Calculated properties

DFT-r2SCAN gives ordered Zr2In0.5Ga0.5 (space group C2/m, no. 12) a density ρ of 7.091 g/cm3, a mean distance to the closest neighbouring atom of 2.982 Å, an a-axis lattice constant of 10.60 Å, a b of 3.294 Å, a c-axis length of 7.943 Å and a lattice angle β of the conventional cell of 111.9 °. DFT-r2SCAN predicts that HfZrW4 (space group F-43m) has a density ρ of 15.16 g/cm3, a mean distance to the closest neighbouring atom of 2.844 Å, an a-axis lattice constant of 7.608 Å and an average distance from the W site to its 6 nearest neighbors of 2.690 Å. DFT-r2SCAN gives BaSrTi2O6 (space group P4/mmm, no. 123) a density ρ of 5.587 g/cm3, a mean distance to the closest neighbouring atom of 2.140 Å, an a-axis lattice constant of 5.598 Å, a c-axis length of 3.952 Å and an average distance from the Ti site to its 6 nearest neighbors of 1.978 Å. DFT-HSE06 predicts that Pb2Zn2S3Te (space group Amm2, no. 38) has a density ρ of 5.691 g/cm3, a mean distance to the closest neighbouring atom of 2.552 Å, an a-axis lattice constant of 4.121 Å, a b of 9.190 Å, a c-axis length of 11.85 Å and an average distance from the Zn site to its 4 nearest neighbors of 2.503 Å. DFT-r2SCAN predicts that ordered Sc0.5In0.5N (space group Cm, no. 8) has a density ρ of 6.444 g/cm3, a mean distance to the closest neighbouring atom of 2.263 Å, an a-axis lattice constant of 14.17 Å, a b of 3.250 Å, a c-axis length of 6.477 Å and a lattice angle β of the conventional cell of 103.2 °. DFT-r2SCAN gives Co3Sb (space group Pm-3m, no. 221) a density ρ of 10.18 g/cm3, a mean distance to the closest neighbouring atom of 2.582 Å, an a-axis lattice constant of 3.651 Å and an average distance from the Co site to its 12 nearest neighbors of 2.582 Å. DFT-HSE06 predicts that Hg2Mg3Te5 (space group R3m) has a density ρ of 5.375 g/cm3, a mean distance to the closest neighbouring atom of 2.808 Å, an a-axis lattice constant of 4.609 Å, a c-axis length of 56.03 Å and an average distance from the Mg site to its 4 nearest neighbors of 2.802 Å. r2SCAN+rVV10 predicts that Ge2ZnO2Cl2 (space group C2/m, no. 12) has a density ρ of 4.300 g/cm3, a mean distance to the closest neighbouring atom of 2.121 Å, an a-axis lattice constant of 11.73 Å, a b of 3.387 Å, a c-axis length of 7.526 Å and a lattice angle β of the conventional cell of 125.9 °. DFT-PBEsol predicts that Re5Ga (space group Cmmm, no. 65) has a density ρ of 19.08 g/cm3, a mean distance to the closest neighbouring atom of 2.671 Å, an a-axis lattice constant of 3.945 Å, a b of 11.15 Å, a c-axis length of 3.961 Å and a mean first-shell distance ⟨R⟩ for the Re site of 2.825 Å. DFT-PBEsol gives CoNi3Se4 (space group P-43m, no. 215) (-1% biaxial strain parallel to (110)) a density ρ of 6.529 g/cm3, a mean distance to the closest neighbouring atom of 2.286 Å, a shortest Se–neighbor distance in the first coordination shell of 2.277 Å, a distance from selenium to the furthest atom in its first coordination sphere of 2.338 Å and an out-of-plane strain normal to (110) of 0.925 %. DFT-PBEsol gives BaLi2Al (space group Cmcm) a density ρ of 2.657 g/cm3, a mean distance to the closest neighbouring atom of 2.944 Å, an a-axis lattice constant of 4.913 Å, a b of 11.91 Å, a c-axis length of 7.614 Å and an average distance from the Li site to its 4 nearest neighbors of 2.846 Å. DFT-PBEsol gives CrAu3 (space group Pm-3m) (-1% biaxial strain in the (001) plane) a density ρ of 16.25 g/cm3, a mean distance to the closest neighbouring atom of 2.829 Å, a shortest Cr–neighbor distance in the first coordination shell of 2.829 Å, a distance from chromium to the furthest atom in its first coordination sphere of 2.866 Å and an out-of-plane strain normal to (001) of 1.571 %. DFT-r2SCAN predicts that FeCoZn (space group P63/mmc, no. 194) has a density ρ of 8.359 g/cm3, a mean distance to the closest neighbouring atom of 2.397 Å, an a-axis lattice constant of 4.110 Å, a c-axis length of 4.893 Å and an average distance from the Zn site to its 11 nearest neighbors of 2.548 Å. DFT-PBEsol gives Sn2BiInSe2S3 (space group Cm, no. 8) a density ρ of 5.790 g/cm3, a mean distance to the closest neighbouring atom of 2.686 Å, an a-axis lattice constant of 12.70 Å, a b of 5.731 Å, a c-axis length of 8.942 Å and a lattice angle β of the conventional cell of 134.1 °. DFT-r2SCAN predicts that Cd2SnSiAs4 (space group Aem2, no. 39) has a density ρ of 5.314 g/cm3, a mean distance to the closest neighbouring atom of 2.450 Å, an a-axis lattice constant of 8.516 Å, a b of 8.498 Å and a c-axis length of 11.59 Å. DFT-PBEsol gives Mn2CoSi3 (space group Cmmm) (remark: not the ground state) a density ρ of 5.374 g/cm3, a mean distance to the closest neighbouring atom of 2.382 Å, an a-axis lattice constant of 4.903 Å, a b of 8.289 Å, a c-axis length of 3.848 Å and an average distance from the Si site to its 6 nearest neighbors of 2.393 Å. DFT-r2SCAN gives NbW2AlC2 (space group P63/mmc, no. 194) a density ρ of 11.18 g/cm3, a mean distance to the closest neighbouring atom of 2.247 Å, an a-axis lattice constant of 3.057 Å, a c-axis length of 18.78 Å and an average distance from the Nb site to its 6 nearest neighbors of 2.222 Å. DFT-r2SCAN predicts that Ti3V3Ir2 (space group R32, no. 155) has a density ρ of 9.790 g/cm3, a mean distance to the closest neighbouring atom of 2.501 Å, an a-axis lattice constant of 6.890 Å, a c-axis length of 8.426 Å and an average distance from the V site to its 14 nearest neighbors of 2.828 Å. DFT-r2SCAN predicts that Au3Mg (space group I4/mmm, no. 139) has a density ρ of 14.76 g/cm3, a mean distance to the closest neighbouring atom of 2.896 Å, an a-axis lattice constant of 4.095 Å, a c-axis length of 8.255 Å and an average distance from the Mg site to its 12 nearest neighbors of 2.903 Å. DFT-PBEsol gives Hf2Zr2CrN5 (space group Immm, no. 71) (AFM, alternating (110) planes) a density ρ of 9.941 g/cm3 and a mean distance to the closest neighbouring atom of 2.189 Å. DFT-r2SCAN predicts that MgZnPbVO6 (space group R3, no. 146) has a density ρ of 6.444 g/cm3, a mean distance to the closest neighbouring atom of 1.921 Å, an a-axis lattice constant of 5.305 Å, a c-axis length of 14.08 Å and an average distance from the V site to its 6 nearest neighbors of 1.922 Å. DFT-r2SCAN gives TiCu2Al (space group P4/mmm, no. 123) (ordering with P4/mmm symmetry, 67% of pairs unlike) a density ρ of 6.125 g/cm3 and a mean distance to the closest neighbouring atom of 2.629 Å. DFT-r2SCAN gives cubic CsPbCl3 (space group Pm-3m) (+2% uniaxial strain along [110]) a density ρ of 4.039 g/cm3, a mean distance to the closest neighbouring atom of 3.063 Å, a shortest Cl–neighbor distance in the first coordination shell of 2.835 Å, a distance from chlorine to the furthest atom in its first coordination sphere of 2.846 Å and a mean ε_trans of -0.745 %. Experiment gives unstrained CsPbCl3 (cubic perovskite, Pm-3m) a density of 4.168 g/cm³ (323 K, X-ray). rev-vdW-DF2 gives PbPt2S3Se3 (space group Cm) a density ρ of 7.715 g/cm3, a mean distance to the closest neighbouring atom of 2.462 Å, an a-axis lattice constant of 11.53 Å, a b of 3.777 Å, a c-axis length of 9.551 Å and a lattice angle β of the conventional cell of 105.7 °.